P substituting for Ni at the coincidence interface of Si-terminated NiSi2(111) with Ti-terminated TiN(111), most stable site, one solute atom per 0.88 nm², matched at 7:12 surface cells, rotated by 10.9°, TiN strained by -2.8% and -2.8%
functional: r²SCAN
remark: an idealized interface, with no sites tried inside the TiN
nearest Si neighbor distance of the P solute: 2.30 angstrom
nearest Ti neighbor distance of the P solute: 2.46 angstrom
P solute charge from Bader analysis: -1.51 e
V_Voronoi of the P solute: 14.8 Å^3